Computed values

HfO₂ glass, reaction Hf-O + H2 → Hf-H + H-O of one molecule with one Hf-O bond, at one 2 Å bond picked as typical, with the attacked Hf bonded to 5 O, and the leaving O to 4 Hf at angles of 102°, 108° and 123° to the bond, with the molecule beside it, before it reacts
functional: r²SCAN+rVV10
remark: a learned potential made the glass; other bonds change too
Bader charge of the attacked Hf: 2.58 e
Bader charge of the leaving O: -1.32 e
Bader charge of the molecule's attacking H: -0.06 e
Bader charge of the transferred H: 0.03 e

D011 Al₃Ni, axes c < a < b
functional: r²SCAN
lattice constant a: 6.583 Å
lattice constant b: 7.308 Å
lattice constant c: 4.768 Å
observed: a = 6.61 Å (ε, oP16, on the paper's own axes)

Ge(100)-(2×1), with one OH and one H on each dimer, and every OH on the same side of the row, band of the Ge-H stretch of GeH bonded to three Ge (one mode per cell) at the reacting site after the step O-H* + MoO2Cl2 → O-MoO2Cl* + HCl, 1.3 nm² cell
functional: PBEsol
remark: the product may have lower forms
harmonic wavenumber: 2011 cm-1

thermal ALD of Mo on Mo(321) from MoCp(CO)2(NO), then H2O, doses: 10 Pa for 2 s then 100 Pa for 10 s, with 5 s purges
functional: a mean-field microkinetic model on r²SCAN+rVV10//rev-vdW-DF2 (worse than guessing on published processes)
remark: this model missed its lab check; every site acts as a step edge in the model; the model has no sink for the precursor's carbon, so any that stays limits growth; saturation is unsure, as dense layers rebuild the surface
lowest temperature of the ALD window (scanned from 50 to 400 °C): 375 °C

gaseous TeF4, name: tellurium tetrafluoride
functional: ωB97X-D3(BJ)
Hirshfeld charge on the Te atom: 0.86 e
least positive Hirshfeld charge on one F atom: -0.26 e
most positive Hirshfeld charge on one F atom: -0.17 e

unsupported (101) nanosheet comprising 12 cationic layers of orthorhombic Pca21-Hf₀.₅Zr₀.₅O₂, polar axis c, Hf and Zr in alternate planes, with 1 × (F⁻ added on the positive face and O replaced by F on the negative face) per 37 Å² cell
functional: r²SCAN+rVV10
remark: not checked against measurements
mean bond length of F bound to 1 cation (at the polarization's negative face): 1.91 Å
mean Bader charge of F bound to 1 cation (at the polarization's negative face): -0.71 e
mean bond length of O bound to 3 cations (at the polarization's negative face): 2.12 Å
mean Bader charge of O bound to 3 cations (at the polarization's negative face): -1.31 e

Si(001) with an overlayer of SiO₂ (model 2), Si atom (bonded to 2 O at 1.61 to 1.62 Å and 2 Si at 2.42 to 2.45 Å; 0.6 Å from the defect's centre; 1.3 Å into the Si from the interface) at a regular Si-Si bond with added Cl (charge -1; 1.1 Å into the Si from the interface) in a stack
functional: r²SCAN ΔSCF on HSE06 geometries
remark: atoms' shifts narrowly missed their lab check; one small model of the interface; the passivant doesn't stay bonded at the defect; the frozen core made Si's shifts 12% too large in test molecules
core-level Si 2p binding-energy shift (relative to the mean line inside the Si without the defect): 1.34 eV

zinc-blende SiGe, V_Ge-Fᵢ, an ordered alloy, charge -1, spin 1, about Cs symmetry, nucleus: Ge with 3 Si at 2.39 to 2.42 Å, with the most spin, mean of 3 alike
functional: DD-PBE0 on HSE06 geometries
net spin on the atom (in its Voronoi cell): 0.284 electrons

Si(001)-(2×1):H with rebonded SB steps, reaction Ge2H6(g) + H* → GeH3* + GeH4(g) (exchange with a surface group; the molecule's Ge atom gives one of its own H atoms to the leaving group, and takes the surface's) at a surface Si atom that is rebonded to a step, 4.73 nm² cell
functional: RPBE//r²SCAN+rVV10
remark: not checked against measurements
adsorption energy before reaction (negative if bound): 0.26 eV
reaction energy (from the separated reactants to the separated products): 0.02 eV
reaction energy (from the separated reactants to the adsorbed products, before desorption): 0.16 eV
desorption energy of the gaseous product: -0.14 eV

I on N's site in free-standing monolayer h-BN
functional: HSE06
remark: such sites, shapes and spins missed their lab check
net spin moment (charge +2): 0.0 μB
distance from the I atom to its nearest neighbour, B (charge +2): 2.35 Å
Bader charge of the I atom (charge +2): -0.16 e
net spin moment (charge +1): 1 μB
distance from the I atom to its nearest neighbour, B (charge +1): 2.28 Å
Bader charge of the I atom (charge +1): -0.25 e

amorphous InGaZnO₄ with a low mass density of 4.75 g cm⁻³, Ga atom (bonded to 4 O; 3.94 Å from the defect) at an O vacancy holding two H (charge 0; as two H on metals; the missing O was bonded to 1 Ga and 2 Zn; nearest metals Ga at 1.8 Å, Zn at 2.0 Å, Zn at 2.8 Å, In at 2.9 Å and Ga at 3.7 Å)
functional: HSE06 on r²SCAN geometries
remark: such values missed their lab check; a learned potential made the glass
quadrupole coupling C_Q of ⁷¹Ga: 30.6 MHz

CH adsorbed on Co/Si-terminated CoSi(100) precovered with 13.7 Si per nm², 1.17 nm² cell
functional: rev-vdW-DF2
shortest bond from adsorbate C to surface Si: 1.90 Å
C-H bond length within the adsorbate: 1.10 Å

indium gallium oxide (amorphous, 3 In per 1 Ga), O atom (bonded to 4 In; 3.02 Å from the defect) at an O vacancy holding two H (charge +2; as one H on metal and a hydroxyl; the missing O was bonded to 2 In and 2 Ga; nearest metals Ga at 2.0 Å, In at 2.2 Å, Ga at 2.2 Å, In at 2.7 Å and Ga at 3.4 Å)
functional: r²SCAN
remark: such values missed their lab check; a learned potential made the glass; the sign means little, as η is near 1
quadrupole coupling C_Q of ¹⁷O: -1.79 MHz
field-gradient asymmetry η: 0.97

hydroxylated hexagonal La2O3(0001), with 10.0 OH per nm², reaction O-HfCl3* + H2O → O-HfCl2(OH)* + HCl (co-reactant's ligand exchange; following O-H* + HfCl4 → O-HfCl3* + HCl; the grafted Hf is bonded to one O and two OH of the surface), 1.20 nm² cell
functional: transition-state theory on RPBE//r²SCAN+rVV10
remark: r2SCAN+rVV10 missed its lab check on barriers; a higher saddle may lie on the way; a lower path may exist; the barrier may be largely the molecule's release from another site
log10 of the rate constant of crossing the barrier in s⁻¹ (from the adsorbed state, 400 °C): 2.3

baddeleyite-type (P21/c) Hf₀.₅Zr₀.₅O₂ with 3.12% of O sites left empty and no charge compensation of the vacancies, clamped to the polar phase's (001) plane at +2% biaxial strain, in its own lowest orientation, one quasi-random Hf16Zr16O62 cell
functional: r²SCAN
remark: not checked against measurements
shortest edge of the pseudocubic cell: 5.141 Å
middle edge of the pseudocubic cell: 5.154 Å
longest edge of the pseudocubic cell: 5.366 Å

fragmentation of adsorbed CHCHCHCC into C₂H₂ and CHCC adspecies on Si-terminated NbSi₂(101̄2)
functional: rev-vdW-DF2
remark: not checked against measurements; the surface itself rearranges
reaction energy (each species adsorbed separately): 0.37 eV

rhodium monosilicide (space group No. 198), Rhᵢ
functional: LAK + defect scattering theory
remark: not checked against measurements; only the initial slope, as a whole at.% may add far less; another form has nearly the same energy
residual resistivity in the dilute limit: 292 μΩ cm per at.%

single N atom inserted into amorphous WSi₂, in one cell, at the most stable site, with nearby atoms Si 1.87, Si 1.87, Si 1.92, W 2.16, W 2.17 Å away, without zero-point energy
functional: RPBE on rescaled r²SCAN geometries
remark: not checked against measurements; a learned potential made the glass
solution energy at the most stable site (per atom, from N2 gas): -0.36 eV

amorphous oxide with a metal composition of In:Ga:Zn = 1:1:4, O atom (bonded to 2 In and 1 Ga at 1.87 to 2.17 Å), defect-free, quenched sample 1
functional: r²SCAN
remark: such values missed their lab check; a learned potential made the glass
quadrupole coupling C_Q of ¹⁷O: 3.84 MHz
field-gradient asymmetry η: 0.40

gas-phase reaction TiI2 → TiI + I
functional: PBE0-D3(BJ)
Ti-I distance to the leaving ligand in the reactant: 2.597 Å
total Wiberg-Mayer bond order to the leaving ligand: 0.87
relaxed force constant of the bond that breaks: 146 N/m
Bader charge on the leaving ligand in the reactant: -0.64 e
electronic dissociation energy to unrelaxed fragments: 372 kJ/mol

gallium zinc oxide (amorphous, 1 Ga per 2 Zn), Zn atom (bonded to 4 O; 3.34 Å from the defect) at an O vacancy (charge +2; the missing O was bonded to 4 Zn; nearest metals Zn at 2.1 Å, Zn at 2.4 Å, Zn at 2.5 Å, Zn at 2.9 Å and Ga at 3.0 Å)
functional: r²SCAN
remark: such values missed their lab check; a learned potential made the glass; includes a lasting rearrangement of the glass
quadrupole coupling C_Q of ⁶⁷Zn: 17.8 MHz
field-gradient asymmetry η: 0.72

Mo(N(CH3)2)3 adsorbed on Mo/N-terminated β-Mo2N(001)
functional: r²SCAN+rVV10//rev-vdW-DF2
remark: the same calculation in rev-vdW-DF2 missed its lab check
formation energy (against Mo(s), CH4(g), NH3(g) and H2(g)): 3.32 eV

wurtzite Ga₀.₇₅Sc₀.₂₅N containing 4.17 at.% lanthanum relative to total cations, stress-free, one quasi-random Ga34Sc12La2N48 cell
functional: LDA
remark: not checked against measurements
lattice constant a: 3.274 Å
lattice constant c: 5.173 Å

amorphous SiO₂ with a monoclinic HfO₂(001) overlayer, O atom (bonded to 3 Hf at 2.02 to 2.18 Å; 2.5 Å from the defect's centre; 3.2 Å into the monoclinic HfO2 from the interface) at an O vacancy (charge 0; 1.8 Å into the monoclinic HfO2 from the interface) in a stack
functional: r²SCAN ΔSCF on HSE06 geometries
remark: atoms' shifts narrowly missed their lab check; one small model of the interface
core-level O 1s binding-energy shift (relative to the mean line inside the monoclinic HfO2 without the defect): -0.10 eV

amorphous oxide with a metal composition of In:Ga:Zn = 4:2:3, O atom (bonded to 1 In, 1 Ga and 1 Zn; 3.55 Å from the defect) at an O vacancy holding two H (charge +2; as one H on metal and a hydroxyl; the missing O was bonded to 1 In, 1 Ga and 2 Zn; nearest metals Ga at 1.8 Å, Zn at 2.1 Å, In at 2.5 Å, Zn at 2.9 Å and Zn at 3.5 Å)
functional: r²SCAN
remark: not checked against measurements; a learned potential made the glass; without the cell's charged background, about 0.2 eV higher per unit of positive charge; with the core hole its sign may differ
initial-state O 1s binding-energy shift (relative to its element's mean in the defect-free film): 0.57 eV
initial-state O 1s binding-energy shift (relative to the same atom without the defect): 0.28 eV

α-aluminium oxide, Siᵢ, charge +4, no free-carrier scattering, 1e20 defects/cm³, averaged over directions
functional: HSE06 (partly with r²SCAN force constants) + T-matrix and Boltzmann transport
remark: the same calculation in r2SCAN missed its lab check on dopants that give free carriers; the defect's scattering is probably a little low
reduction of the lattice thermal conductivity at 300 K: 28 %
added thermal resistivity at 300 K: 11 m K/kW

reaction Ni(iPr-amd)2* → Ni(CH3CH(CH2)NC(CH3)NCH(CH3)CH3)(iPr-amd)* + H* on Al/Ni-terminated NiAl(110), iPr-amd: N,N'-diisopropylacetamidinate
functional: harmonic transition-state theory on r²SCAN+rVV10//rev-vdW-DF2
remark: the same calculation in rev-vdW-DF2 missed its lab check on barriers
log10 of the forward rate constant in s⁻¹ (200 °C): 6.1
log10 of the forward rate constant in s⁻¹ (300 °C): 7.2
log10 of the forward rate constant in s⁻¹ (400 °C): 8.1
log10 of the backward rate constant in s⁻¹ (300 °C, per site at unit coverages): -1.4
log10 of the reaction probability per collision from the gas (300 °C): 0.0

reaction TaCp(CO)* → Ta(CO)* + (Cp)* on N-terminated ε-TaN(10-11)
functional: harmonic transition-state theory on rev-vdW-DF2
remark: this method missed its lab check on barriers; no saddle, and the path may rise further
log10 of the forward rate constant in s⁻¹ (200 °C): -2.9
log10 of the forward rate constant in s⁻¹ (300 °C): -0.2
log10 of the forward rate constant in s⁻¹ (400 °C): 1.6
log10 of the backward rate constant in s⁻¹ (300 °C, per site at unit coverages): 11.2

F-doped SnO₂ (P42/mnm, 2.08% of O sites substituted, 1.1×10²¹ cm⁻³), periodic array of neutral dopants, at the undoped r2SCAN lattice, no spin-orbit coupling
functional: LAK on r²SCAN geometries
remark: not checked against measurements
number of free electrons per dopant: 1

amorphous SiO₂ with 4.1 OH/nm², reaction [C2H3O2]* + Mo(PhEt)2 → [C2H3O2]Mo(PhEt)* + PhEt (Mo(PhEt)2 = bis(ethylbenzene)molybdenum) at a full inhibitor layer of acetic acid (bound by AcOH + OH* → C2H3O2* + H2O; 3.4 per nm²), 1.45 nm² cell, gas at 10 Pa
functional: transition-state theory on optB88-vdW//r²SCAN+rVV10
remark: not checked against measurements; from a constrained structure, not a true saddle; one patch of a glass that a learned potential made; the slab has a lower form; with estimated vibrations
Arrhenius activation energy of the reaction from the adsorbed state (250 °C): 1.99 eV
log10 of the rate constant of the reaction from the adsorbed state in s⁻¹ (250 °C): -6.5
log10 of the reverse rate constant in s⁻¹ (250 °C): 3.4
log10 of the reaction probability per collision (250 °C): -16.6

amorphous TiO₂ with 4.1 OH/nm², reaction [C6H5N]H* + Ru(EtCp)2 → [C6H5N]Ru(EtCp)* + EtCpH (Ru(EtCp)2 = bis(ethylcyclopentadienyl)ruthenium) at a full inhibitor layer of aniline (bound by aniline + OH* → C6H6N* + H2O; 2.7 per nm²), less one molecule per cell,, 1.46 nm² cell, gas at 10 Pa
functional: transition-state theory on r²SCAN+rVV10
remark: not checked against measurements; an unconfirmed saddle; one patch of a glass that a learned potential made; with estimated vibrations
log10 of the prefactor of the reaction from the adsorbed state in s⁻¹ (250 °C): 14.1
log10 of the rate constant of the reaction from the adsorbed state in s⁻¹ (250 °C): -8.1

clean β-Si₃N₄(0001) surface, Si atom (in Cl3Si; bonded to 3 Cl, and to N of the surface) of reacted SiCl4 (split into Cl3Si (on N and Si) and Cl (on Si)), coverage 0.67 per nm²
functional: HSE06 ΔSCF on r²SCAN+rVV10 geometries
remark: its lab check passed, but had no case like this; the surface is metastable, as it has a lower form; other products may be lower
core-level Si 2p3/2 binding energy (from the vacuum level of the adsorbate-free surface, calibrated to one measured line): 109.37 eV
core-level Si 2p3/2 binding-energy shift (relative to the substrate's own line): 2.55 eV